DFT results

crystal	case	theory	remark	⁷¹Ga quadrupolar coupling constant C_Q [MHz]	asymmetry parameter η of the electric field gradient tensor
amorphous InGaZnO4 of low density (5.53 g/cm³)	Ga atom (neighbours O at 1.79, 1.82, 1.85 and 1.94 Å; nearest metal Ga at 3.01 Å; 2.51 Å from the defect) at interstitial H (charge +1; as a hydroxyl; nearest metals Zn at 2.5 Å, Ga at 2.5 Å, Zn at 2.5 Å, Ga at 2.7 Å and Zn at 3.0 Å)	HSE06 on r²SCAN geometries	such values missed their lab check; a learned potential made the glass; the sign means little, as η is near 1	19.5	0.94